Calculations on titanium nickelide (space group Cmcm) with mBEEF (remark: doubtful: it includes the strain energy of another functional's geometry) yield a formation enthalpy of -0.44 eV/atom. In experiments on TiNi (phase not stated), the formation enthalpy is -67 kJ/mol (298 K).

Calculations on intermetallic VWIr₂ (space group Imma) with LDA (remark: doubtful: it includes the strain energy of another functional's geometry) yield a formation enthalpy of -0.32 eV/atom.

With LDA, we obtain for intermetallic Hf₂RuPdBi₂ (space group I4̄2d) (remark: doubtful: it includes the strain energy of another functional's geometry) a formation enthalpy of -0.43 eV/atom.

With PBEsol, we obtain for MgSbSe2I (space group C2/m) a formation enthalpy of -0.77 eV/atom.